Simulation summary

the third transition state in the aqueous cleavage of the Ge-Ge bond of GeH(OH)2-GeH3 (a cluster model of germanium) by F⁻ (3 further explicit waters, etchant at 1 mol/L, associative path; at this point: Ge-O forms) was studied in B3LYP-D4/C-PCM, where its interatomic distance r(Ge-Ge) for the bond to the departing group equals 4.460 Å, its absolute value of the imaginary frequency equals 82 cm^-1, its bond-forming Ge–O distance equals 3.013 Å and its angle of the bond being formed to the leaving-group bond equals 53 degrees.
the first transition state in the aqueous oxidation of the Ge-Ge bond of GeH2(OH)-GeH3 (a cluster model of germanium) by peracetic acid (3 further explicit waters, etchant at 1 mol/L, multistep oxidation; at this point: Ge-O forms and 4 H transfers) was studied in B3LYP-D4/C-PCM, where its interatomic distance r(Ge-Ge) for the bond to the departing group equals 2.444 Å, its absolute value of the imaginary frequency equals 417 cm^-1, its bond-forming Ge–O distance equals 2.262 Å and its angle of the bond being formed to the leaving-group bond equals 88 degrees.
GeH2(OH)-GeH3 in water (before any attack on the bond shown by the dash) was studied in B3LYP-D4/C-PCM, where its interatomic distance r(Ge-Ge) for the bond to the departing group equals 2.438 Å.
the first intermediate in the aqueous cleavage of the Ge-Ge bond of Ge(GeH3)2F-GeH3 (a cluster model of germanium) by F⁻ (3 further explicit waters, etchant at 1 mol/L, associative path; at this point: adduct) was studied in B3LYP-D4/C-PCM, where its interatomic distance r(Ge-Ge) for the bond to the departing group equals 2.439 Å.
the first transition state in the aqueous oxidation of the Ge-Ge bond of Ge(GeH3)(OH)2-GeH3 (a cluster model of germanium) by ClO⁻ (3 further explicit waters, etchant at 1 mol/L, multistep oxidation; at this point: Ge-O forms) was studied in B3LYP-D4/C-PCM, where its interatomic distance r(Ge-Ge) for the bond to the departing group equals 2.446 Å, its absolute value of the imaginary frequency equals 58 cm^-1, its bond-forming Ge–O distance equals 2.709 Å and its angle of the bond being formed to the leaving-group bond equals 79 degrees.
the first intermediate in the aqueous cleavage of the Ge-Ge bond of GeH2(OH)-GeH3 (a cluster model of germanium) by F⁻ (3 further explicit waters, etchant at 1 mol/L, associative path; at this point: adduct) was studied in B3LYP-D4/C-PCM, where its interatomic distance r(Ge-Ge) for the bond to the departing group equals 2.435 Å, its interatomic distance between Ge and F in the new bond equals 2.134 Å and its angle between the newly formed bond and the leaving-group bond equals 85 degrees.
Within B3LYP-D4/C-PCM, the first intermediate in the aqueous cleavage of the Ge-Ge bond of GeHF2-GeH3 (a cluster model of germanium) by F⁻ (3 further explicit waters, etchant at 1 mol/L, associative path; at this point: adduct) is found to have an interatomic distance r(Ge-Ge) for the bond to the departing group of 2.434 Å.
the intermediate in the aqueous oxidation of the Ge-Ge bond of GeH(GeH3)(OH)-GeH3 (a cluster model of germanium) by H2O2 (3 further explicit waters, etchant at 1 mol/L, multistep oxidation; at this point: adduct) was studied in B3LYP-D4/C-PCM, where its interatomic distance r(Ge-Ge) for the bond to the departing group equals 2.439 Å.
the second intermediate in the aqueous cleavage of the Ge-Ge bond of GeH(GeH3)F-GeH3 (a cluster model of germanium) by HF2⁻ (3 further explicit waters, etchant at 1 mol/L, associative path; at this point: with the bond broken and a new group on the center) was studied in B3LYP-D4/C-PCM, where its interatomic distance r(Ge-Ge) for the bond to the departing group equals 3.869 Å.
the intermediate in the aqueous cleavage of the Ge-Ge bond of GeH2(GeH3)-GeH3 (a cluster model of germanium) by OH⁻ (3 further explicit waters, etchant at 1 mol/L, direct path with no adduct; at this point: with the bond broken and a new group on the center) was studied in B3LYP-D4/C-PCM, where its interatomic distance r(Ge-Ge) for the bond to the departing group equals 4.363 Å, its interatomic distance between Ge and O in the new bond equals 1.837 Å and its angle between the newly formed bond and the leaving-group bond equals 93 degrees.
the second intermediate in the aqueous cleavage of the Ge-Ge bond of Ge(GeH3)(OH)2-GeH3 (a cluster model of germanium) by HF with H3O⁺ (3 further explicit waters, etchant at 1 mol/L, its parts already together, associative path; at this point: with the bond broken and a new group on the center) was studied in B3LYP-D4/C-PCM, where its interatomic distance r(Ge-Ge) for the bond to the departing group equals 4.289 Å, its interatomic distance between Ge and F in the new bond equals 1.803 Å and its angle between the newly formed bond and the leaving-group bond equals 137 degrees.
the first transition state in the aqueous cleavage of the Ge-Ge bond of GeH(SiH3)2-GeH3 (a cluster model of SiGe) by water (3 further explicit waters, in pure water, direct path with no adduct; at this point: Ge-O forms and Ge-Ge breaks) was studied in B3LYP-D4/C-PCM, where its interatomic distance r(Ge-Ge) for the bond to the departing group equals 3.049 Å, its absolute value of the imaginary frequency equals 89 cm^-1, its bond-forming Ge–O distance equals 2.015 Å and its angle of the bond being formed to the leaving-group bond equals 77 degrees.
the intermediate in the aqueous oxidation of the Ge-Ge bond of Ge(GeH3)3-GeH3 (a cluster model of germanium) by HO2⁻ (3 further explicit waters, etchant at 1 mol/L, multistep oxidation; at this point: with the bond broken and nothing in its place) was studied in B3LYP-D4/C-PCM, where its interatomic distance r(Ge-Ge) for the bond to the departing group equals 4.108 Å.
the first transition state in the aqueous cleavage of the Ge-Ge bond of Ge(GeH3)(OH)2-GeH3 (a cluster model of germanium) by OH⁻ (3 further explicit waters, etchant at 1 mol/L, associative path; at this point: Ge-O forms and H transfer) was studied in B3LYP-D4/C-PCM, where its interatomic distance r(Ge-Ge) for the bond to the departing group equals 2.437 Å, its absolute value of the imaginary frequency equals 677 cm^-1, its bond-forming Ge–O distance equals 2.708 Å and its angle of the bond being formed to the leaving-group bond equals 78 degrees.
Within B3LYP-D4/C-PCM, the fifth intermediate in the aqueous oxidation of the Ge-Ge bond of GeF3-GeH3 (a cluster model of germanium) by HO2⁻ (3 further explicit waters, etchant at 1 mol/L, multistep oxidation; at this point: adduct) is found to have an interatomic distance r(Ge-Ge) for the bond to the departing group of 2.454 Å, an interatomic distance between Ge and O in the new bond of 2.121 Å and an angle between the newly formed bond and the leaving-group bond of 91 degrees.
Within B3LYP-D4/C-PCM, the second intermediate in the aqueous cleavage of the Ge-Ge bond of Ge(GeH3)F2-GeH3 (a cluster model of germanium) by OH⁻ (3 further explicit waters, etchant at 1 mol/L, associative path; at this point: with the bond broken and a new group on the center) is found to have an interatomic distance r(Ge-Ge) for the bond to the departing group of 4.372 Å, an interatomic distance between Ge and O in the new bond of 1.790 Å and an angle between the newly formed bond and the leaving-group bond of 46 degrees.
Within B3LYP-D4/C-PCM, the second transition state in the aqueous oxidation of the Ge-Ge bond of Ge(GeH3)2F-GeH3 (a cluster model of germanium) by H2O2 (3 further explicit waters, etchant at 1 mol/L, multistep oxidation; at this point: Ge-O forms, Ge-Ge breaks and O-O breaks) is found to have an interatomic distance r(Ge-Ge) for the bond to the departing group of 2.543 Å and an absolute value of the imaginary frequency of 513 cm^-1.
the second transition state in the aqueous cleavage of the Ge-Ge bond of Ge(GeH3)F2-GeH3 (a cluster model of germanium) by HF (3 further explicit waters, etchant at 1 mol/L, direct path with no adduct; at this point: 2 H transfers) was studied in B3LYP-D4/C-PCM, where its interatomic distance r(Ge-Ge) for the bond to the departing group equals 5.420 Å and its absolute value of the imaginary frequency equals 538 cm^-1.
the third transition state in the aqueous oxidation of the Ge-Ge bond of GeF3-GeH3 (a cluster model of germanium) by HO2⁻ (3 further explicit waters, etchant at 1 mol/L, multistep oxidation; at this point: Ge-O breaks and 2 H transfers) was studied in B3LYP-D4/C-PCM, where its interatomic distance r(Ge-Ge) for the bond to the departing group equals 2.457 Å and its absolute value of the imaginary frequency equals 605 cm^-1.
the third transition state in the aqueous cleavage of the Ge-Ge bond of GeH2(GeH3)-GeH3 (a cluster model of germanium) by HF2⁻ with NH4⁺ (3 further explicit waters, etchant at 1 mol/L, its parts already together, direct path with no adduct; at this point: H transfer) was studied in B3LYP-D4/C-PCM, where its interatomic distance r(Ge-Ge) for the bond to the departing group equals 6.516 Å and its absolute value of the imaginary frequency equals 613 cm^-1.
the fifth transition state in the aqueous oxidation of the Ge-Ge bond of GeF3-GeH3 (a cluster model of germanium) by HO2⁻ (3 further explicit waters, etchant at 1 mol/L, multistep oxidation; at this point: Ge-O forms and Ge-O breaks) was studied in B3LYP-D4/C-PCM (remark: the vibrations don't confirm a saddle), where its interatomic distance r(Ge-Ge) for the bond to the departing group equals 2.443 Å, its absolute value of the imaginary frequency equals 23 cm^-1, its bond-forming Ge–O distance equals 2.467 Å and its angle of the bond being formed to the leaving-group bond equals 82 degrees.
the second transition state in the aqueous cleavage of the Ge-Ge bond of GeH(GeH3)(OH)-GeH3 (a cluster model of germanium) by water (3 further explicit waters, in pure water, direct path with no adduct; at this point: H transfer) was studied in B3LYP-D4/C-PCM, where its interatomic distance r(Ge-Ge) for the bond to the departing group equals 4.167 Å and its absolute value of the imaginary frequency equals 627 cm^-1.
Within B3LYP-D4/C-PCM, the first transition state in the aqueous cleavage of the Ge-Ge bond of Ge(GeH3)(OH)2-GeH3 (a cluster model of germanium) by F⁻ (3 further explicit waters, etchant at 1 mol/L, direct path with no adduct; at this point: Ge-F forms and Ge-Ge breaks) is found to have an interatomic distance r(Ge-Ge) for the bond to the departing group of 3.552 Å, an absolute value of the imaginary frequency of 44 cm^-1, a bond-forming Ge–F distance of 1.828 Å and an angle of the bond being formed to the leaving-group bond of 166 degrees.